First-principles data

Within r2SCAN+U, Ho$_2$CuGe$_4$O$_{12}$ in #2 is found to have a Curie Weiss temperature without 4f moments of -0.71 K.